Computed values

aqueous-phase scission of the gallium–oxygen bond in Ga(OH)F(H2O)-OGa(OH)2(H2O) (a molecular model for Ga2O3) by HCl, 3 further explicit waters, etchant at 1 mol/L, its parts already together, a path on which the metal first binds the new group / LC-ωPBE-D3(BJ)/SMD//B3LYP-D4 (remark: this method missed its lab check; includes the metal's uptake of water; the metal may hold too few waters; forms with a further bridge, which can be much lower, were left out) / Gibbs energy of the reactant complex relative to the separated reactants (25 °C): -50.4 kJ/mol / Gibbs energy of the first transition state relative to the separated reactants (Ga-Cl forms, 25 °C): -12.9 kJ/mol